atomic I adsorbed on Si-terminated PtSi(011) (axes b < a < c) precovered with 3.8 CH3 per nm², 1.58 nm² cell by optB88-vdW//rev-vdW-DF2 (remark: the same calculation in rev-vdW-DF2 missed its lab check on clean surfaces) → adsorption energy E_ads (negative = bound) -2.84 eV, weakening of adsorption relative to the clean surface (positive if weaker) -0.12 eV
α-gallium nitride, Ca_Ga–Zn_Ga center, charge -1, spin 1/2, about Cs symmetry, nucleus: N with 4 Ga at 1.93 to 1.96 Å, 2.9 Å from the atom with the most spin, mean of 2 alike by hybrid DFT (HSE06) → ¹⁴N principal hyperfine coupling constant (smallest in magnitude) 1.21 MHz, ¹⁴N principal hyperfine coupling constant (middle by magnitude) 1.21 MHz, principal ¹⁴N hyperfine coupling constant of largest magnitude 8.40 MHz, core contribution to A_iso(¹⁴N) -2.29 MHz
zircon-type hafnium silicate, F_O–Ti_Hf center, most stable geometry for each charge state by DD-r2SCAN (remark: not checked against measurements) → lowest principal value of the defect elastic dipole, q = +1, Fermi energy at the valence-band maximum (expansion positive) -12.9 eV, intermediate principal double-force moment of the defect (elastic dipole, positive = expansive), charge +1, Fermi level at the top of the valence band -8.6 eV, largest principal value of the elastic dipole tensor in charge state +1 with the Fermi level at the VBM (positive for lattice expansion) -4.3 eV
BN in F-43m, Ni on B's site, charge -1, spin 1, about Cs symmetry, nucleus: B with 4 N at 1.50 to 1.58 Å, 2.64 Å from the atom with the most spin, mean of 2 alike by hybrid DFT (HSE06) (remark: in a test radical the isotropic part was over 25% off the all-electron value) → boron-11 hyperfine tensor eigenvalue closest to zero 0.21 MHz, ¹¹B principal hyperfine component A2 (intermediate in magnitude) -3.30 MHz, largest-magnitude principal value of A(¹¹B) -3.42 MHz, core polarisation term of the ¹¹B isotropic HFCC 0.16 MHz
sapphire (alumina), Cl_O–Zr_Al center, charge 0, spin 1, about C1 symmetry, nucleus: Zr with 5 O at 2.11 to 2.31 Å and 1 Cl at 2.35 Å, part of the defect and with the most spin by r2SCAN on HSE06 geometries (remark: hardly checked against measurements for such a metal; the ground state is unsure; the orbital term is left out, and may be large; the isotropic part lacks core polarization; in a test radical the isotropic part was over 25% off the all-electron value) → b(⁹¹Zr) (axial hf coupling, A∥ = a + 2b) -9.34 MHz
bare Pt(111) surface, F atom (bonded to Pt of the surface) of the adsorbed product of the step MoF6 → MoF5* + F*, surface coverage 0.94 nm⁻² by RPBE ΔSCF on r2SCAN+rVV10 geometries (remark: its lab check passed, but had no case like this; the program warned about the relaxation's electronic state; the product may have lower forms) → BE(F 1s) relative to the Fermi edge with single-line experimental calibration 681.39 eV
H-covered Ru(0001) (θ = 1 ML, fcc sites), C atom (in a molecule with no bond to the surface; bonded to 3 H and In; one of 3 alike) of intact adsorbed InMe3, surface coverage 0.99 nm⁻² by RPBE ΔSCF on r2SCAN+rVV10 geometries (remark: not checked against measurements) → C 1s CLS (ref.: C bonded to 3 H and In in InMe3 gas, WF of adsorbate-free surface added) -1.75 eV
HCl-mediated Al–N bond scission in the AlN model cluster Al(OH)2(H2O)-NH2 in water, 1 M pre-complexed etchant, +3 explicit H2O, new metal-ligand bond forms first by r2SCAN-D4/SMD//B3LYP-D4 (remark: this method missed its lab check; includes the metal's uptake of water; the metal may hold too few waters) → ΔG(separated reactants → reactant complex) at 25 °C -23.5 kJ mol⁻¹, activation free energy ΔG‡ from the isolated reactants to TS1 at 25 °C (H transfer with formation of the Al-Cl bond) -2.0 kJ mol⁻¹, free energy at 25 °C of the intermediate with the bond unbroken and a new non-aqua ligand on the metal centre, relative to the isolated reactants -12.0 kJ mol⁻¹, ΔG of TS2 vs. separated reactants (Al–N cleavage, 25 °C) 21.3 kJ mol⁻¹, Gibbs energy ΔG of the post-reactive complex relative to the reactants at infinite separation (25 °C) -30.6 kJ mol⁻¹